First-principles data

According to HSE06 on r²SCAN geometries, a Ga atom (bonded to 4 O; 2.42 Å from the defect) at interstitial H (charge -1; as a hydroxyl; nearest metals Ga at 2.4 Å, In at 2.6 Å, Ga at 2.7 Å, Zn at 2.8 Å and In at 3.3 Å) in am-InGaZnO4 (remark: such values missed their lab check; a learned potential made the glass; it may ionize in a larger cell; metals trap two of the electrons, and in HSE06 such forms are almost never as stable as charge +1) has a nuclear quadrupole coupling constant C_Q of ⁷¹Ga of -20.5 MHz.